First-principles data

Task: estimate the r2SCAN meta-GGA result for monoclinic Cu2HgGeSeS3 [Cm].
Answer: mean phonon frequency 177 cm-1, Debye temperature of the mean phonon frequency 340 K, widest phonon gap 38 cm-1, zero point energy 33.0 meV/atom and isochoric specific heat at 298 K 0.321 J/(g K)

Task: estimate the r2SCAN+rVV10 result for CuHg2AlSe4 [I-4].
Answer: mean phonon frequency 145 cm-1, Debye temperature of the mean phonon frequency 277 K, widest phonon gap 128 cm-1, zero point energy 26.9 meV/atom and isochoric specific heat at 298 K 0.234 J/(g K)

Task: estimate the r2SCAN meta-GGA result for orthorhombic CaCu2O3 [Pmmn].
Answer: mean phonon frequency (Ca) 224 cm-1, mean phonon frequency (Cu) 210 cm-1 and mean phonon frequency (O) 397 cm-1

Q: What does r2SCAN meta-GGA give for Y6CrSi2S14 [P1]?
A: The mean phonon frequency (Y) is 136 cm-1, the mean phonon frequency (Cr) is 177 cm-1, the mean phonon frequency (Si) is 398 cm-1 and the mean phonon frequency (S) is 248 cm-1.

Q: What does r2SCAN meta-GGA give for AgMnSe2 [R3m]?
A: The mean phonon frequency (Ag) is 63 cm-1, the mean phonon frequency (Mn) is 167 cm-1 and the mean phonon frequency (Se) is 128 cm-1.

Task: estimate the r2SCAN+rVV10 result for orthorhombic rubidium disulfide [Immm].
Answer: mean phonon frequency (Rb) 77 cm-1 and mean phonon frequency (S) 184 cm-1

Task: estimate the r2SCAN meta-GGA result for tetragonal HoNi4P2 [P42/mnm].
Answer: mean phonon frequency (Ho) 123 cm-1, mean phonon frequency (Ni) 187 cm-1 and mean phonon frequency (P) 316 cm-1

Task: estimate the r2SCAN meta-GGA result for monoclinic Cu2ZnSiTeSe3 [Cm].
Answer: mean phonon frequency (Cu) 123 cm-1, mean phonon frequency (Zn) 134 cm-1, mean phonon frequency (Si) 334 cm-1, mean phonon frequency (Te) 124 cm-1 and mean phonon frequency (Se) 159 cm-1